## amorphous gallium-zinc oxide (2:1 Ga:Zn), O atom (bonded to 1 Ga and 2 Zn; 2.88 Å from the defect) at an O vacancy holding one H (charge +1; as H on metal; the missing O was bonded to 3 Ga; nearest metals Ga at 1.6 Å, Ga at 2.2 Å, Ga at 2.7 Å, Zn at 3.2 Å and Ga at 3.5 Å)
r2SCAN results
remark: such values missed their lab check; a learned potential made the glass
nuclear quadrupole coupling constant C_Q of ¹⁷O: 4.81 MHz
EFG asymmetry parameter η: 0.67